Calculated properties

K2Y2H7 in R-3m
functional: PBE
net moment: 0.00 μB per atom

Lu4MnS7 in Cm
functional: r2SCAN
net moment: 0.00 μB per atom

MnPdF5 in P-1, no. 2
functional: r2SCAN
net moment: 0.57 μB per atom

Na4HgCd2Zn in P-4m2, no. 115
functional: r2SCAN
net moment: 0.00 μB per atom

Li7N2Cl in Cmcm, no. 63
functional: r2SCAN
net moment: 0.00 μB per atom

Sc2Ta3N5 in P-6m2
functional: r2SCAN
net moment: 0.00 μB per atom

TcAl2 in Cmcm, no. 63
functional: r2SCAN
net moment: 0.00 μB per atom

MgVO3 in C2/m, no. 12
functional: r2SCAN+U
remark: the magnetic order is undecided
net moment: 0.20 μB per atom